DFT results

Ge2ScSbTe5 (Cm) / DFT (PBE) (remark: doubtful: the gap is so narrow that the bands may be inverted) / average electron effective mass: 0.12 m₀
Al2Se3 (aluminum selenide) (R3), under biaxial strain of +0.75% in the (0001) plane / DFT (r2SCAN) / average electron effective mass: 0.20 m₀
CaZn3O4 (Amm2) / DFT (PBE) / average electron effective mass: 0.23 m₀
YNbO4 (yttrium niobate) (P-4m2) / revPBE (remark: doubtful) / average electron effective mass: 0.62 m₀
baddeleyite-type TaNO / DFT (PBEsol) / average electron effective mass: 0.79 m₀
Pb2SO5 (C2/m), -1% uniaxial strain parallel to [010] / DFT (PBE) / average electron effective mass: 0.58 m₀
θ-aluminum oxide, under +1.5% shear between [010] and [100] / AM05 / average electron effective mass: 0.38 m₀
ordered BaTi0.5Zr0.5O3 (P4/mmm), +2% uniaxial strain parallel to [100] / LAK / average electron effective mass: 0.70 m₀
Sn3N4 (tin nitride) (I-43d) / r2SCAN+D3(BJ) / average electron effective mass: 0.10 m₀
Ga3AlO6 (Cm), -0.5% biaxial strain in the (010) plane / revPBE / average electron effective mass: 0.27 m₀
ordered Sc0.4In0.4Al0.2N (Imm2), under +6.75% shear between [100] and [010] / DFT (LDA) (remark: doubtful) / average electron effective mass: 0.18 m₀
MgP2SnS6, sheet, +1.6% biaxial strain in its plane / GLLB-SC / average electron effective mass: 0.68 m₀
YLuAl2O6 (P-3m1) / DFT (PBE) / average electron effective mass: 0.38 m₀
Zn2SnO4 (zinc orthostannate) (Pbam), under biaxial strain of -0.5% in the (001) plane / DFT (PBEsol) / average electron effective mass: 0.17 m₀; vs measured: unstrained Zn2SnO4 (Fd-3m): electron mass = 0.23 m_e
Lu4Ti3O12 (R-3), at 8 GPa / DFT (PBEsol) / average electron effective mass: 1.29 m₀
CdH2O2 (P-3m1), +3% uniaxial strain along [11-20] / r2SCAN+rVV10 / average electron effective mass: 0.33 m₀
ordered Sn0.5Si0.5O2 (R-3m) / r2SCAN+rVV10 / average electron effective mass: 0.57 m₀
ordered In0.75Ga0.25S (P3m1) / PBEsol+D3 / average electron effective mass: 0.15 m₀
beta-yttrium pyrosilicate (C2/m), +1% uniaxial strain parallel to [001] / DFT (PBEsol) / average electron effective mass: 0.51 m₀
HfSnSi2O8 (P3) / DFT (PBE) / average electron effective mass: 1.02 m₀
cubic cesium lead chloride / DFT (PBEsol) / average electron effective mass: 0.24 m₀
Zn4SnSiO8 (F-43m), +2.4% shear strain between [110] and [001] / DFT (r2SCAN) (remark: doubtful: the differences between the cells may be largely numerical noise or rounding) / average electron effective mass: 0.27 m₀
CsAu3O2 (P-3m1), under biaxial strain of -2.25% in the (10-10) plane / DFT (PBE) (remark: doubtful) / average electron effective mass: 1.76 m₀
LiPtO6Cl (P312) / DFT (PBE) / average electron effective mass: 1.54 m₀